crystal & space group & case & theory & result \\
\hline
Cu3Ge2SiZr3 & No. 189 & - & HSE06 & computed E_gap 0.00 eV \\
orthorhombic CuO2Sr & - & -3% (010) biaxial strain & r2SCAN & volume per atom 13.7 Å³/atom \\